At the DFT-HSE06 level, monoclinic Mo₃BaO₁₀ [P2₁/c] shows a computed E_g of 3.88 eV.

At the r²SCAN+rVV10 level, a (101̄0)-oriented trigonal SnCd₂As₂ surface [P3̄m1] shows a surface energy of 0.59 J/m^2.